Computed values

[PW91] Ba1 Li4 Na1 Si2 (Pmm2, No. 25) (remark: doubtful): DOS within ~0.4 eV of E_F = 0.432 states/eV per atom
[DFT-PBE] Al2 C4 Mo3 Ti3 (P3m1, No. 156), tin substitutional on aluminum (next to 6 Al and 6 Mo), 12.5% Sn doping: DOS within ~0.4 eV of E_F = 0.449 states/eV per atom